Calculated properties

ordered In₀.₆Al₀.₄P₀.₂As₀.₈ [Imm2, orthorhombic], (100) facet, 4.1 Å film by PBEsol → IP 5.3 eV
KPtO6I [P312], (11-20) surface, 5.2 Å film by r2SCAN → IP 6.3 eV
KNaMoO₂F₄ [P4/nmm, tetragonal], (100) facet, 9.0 Å film by r2SCAN → IP 7.1 eV
MgZn₂O₃ [C222₁, orthorhombic], (110) facet, 8.6 Å film by LDA → IP 6.4 eV
ordered PdTeSe₀.₅S₀.₅ [P2₁, monoclinic], (100) facet, 6.1 Å film by LDA → IP 5.2 eV
Sr₂MgSb₂ [Cmc2₁, orthorhombic], (010) facet, 8.8 Å film by HSEsol → IP 3.4 eV
B2PSb [R3m], (11-20) surface, 8.6 Å film by sX-LDA → IP 5.4 eV
Ag₂GeSTe₂ [Cmc2₁, orthorhombic], (010) facet, 7.3 Å film by TM → IP 5.2 eV
ordered In₀.₅Ga₀.₅Se₀.₅Te₀.₅ [P3m1, trigonal], freestanding sheet, 1 layer by rVV10 (remark: doubtful) → IP 5.5 eV
SnHgSe₂ [R3m, rhombohedral], freestanding sheet, 1 layer by LDA (remark: doubtful) → IP 5.0 eV
NaSnBr3, Cl substituting for Br (next to 3 Na and 3 Sn) in a sheet, 1 in 12 by vdW-DF3-opt1 → IP 6.6 eV
Sc2Sb2STe5, sheet by LDA (remark: doubtful) → IP 5.3 eV
InGa₂Sb₃ [Cmc2₁, orthorhombic], (010) facet, 11.4 Å film by r2SCAN → IP 4.6 eV
Li₂CaI₄ [C2/m, monoclinic], (110) facet, 8.6 Å film by LDA → IP 6.7 eV
ZrSnS₃Se [Cm, monoclinic], freestanding sheet, 2 layers by LDA (remark: doubtful: the smearing may have much effect on the result) → IP 6.5 eV
ordered Mg₀.₂₅Hg₀.₇₅S₀.₇₅Se₀.₂₅ [R3m, rhombohedral], (112̄0) facet, 6.3 Å film by PBEsol → IP 5.6 eV